We ran PBE on LaSi2 in P6/mmm and found that its density of states within about 0.2 eV of the Fermi level is 0.701 states/eV per atom and its mean Fermi velocity is 5.812 10⁵ m/s.
When Zr5TiN6 in C2/m (+4.5% [001] uniaxial strain, lateral dimensions fixed) is calculated with PBEsol, the mean distance to the nearest neighbour is 2.257 Å, the shortest distance from N to its first shell of neighbours is 2.257 Å and the longest distance from N to its first shell of neighbours is 2.380 Å.
When SrCaSn2O6 in I-42m is calculated with r2SCAN, the volume is 12.9 Å³/atom.
When Cu2InGaO4 in P-3m1 is calculated with PBE, the elastic constant C33 is 368.4 GPa, the elastic constant C44 is 23.16 GPa, the Poisson's ratio (Hill average) is 0.356, the longitudinal speed of sound in a polycrystal is 5.535 km/s, the transverse speed of sound in a polycrystal is 2.620 km/s and the elastic Debye temperature is 374.6 K.
We ran LDA on GaZn in P4/mmm and found that its volume is 15.7 Å³/atom.
When AuFeP in P-62m is calculated with PBE, the density of states within about 0.2 eV of the Fermi level is 0.830 states/eV per atom, the spin polarisation near the Fermi level is -34.44 % and the largest spin moment on one atom is 2.608 μB.
When a sheet of GeBiInTe4 (+1% biaxial strain in its plane) is calculated with LDA (remark: doubtful), the ionization energy is 5.26 eV.
We ran PBEsol on Ag2BiSbS4 in C2/m and found that its volume is 20.8 Å³/atom.
We ran PBE+D3 on Au3Ag3In2 in P-6m2 and found that its density of states within about 0.2 eV of the Fermi level is 0.345 states/eV per atom.
When Ga3AlAs4 in Amm2 (P = 8 GPa) is calculated with RPBE+D3, the hole mass (harmonic mean over directions) is 0.168 m_e.
We ran rigid-ion Morse (force field) on Ba4Zr3SnO12 in P4/mmm and found that its volume is 14.6 Å³/atom.
When a two-dimensional crystal of WMoTe4 (in-plane strain: -0.8%, biaxial) is calculated with Stillinger-Weber (force field), the lowest optical phonon at the zone centre (negative if imaginary) is 87.98 cm⁻¹.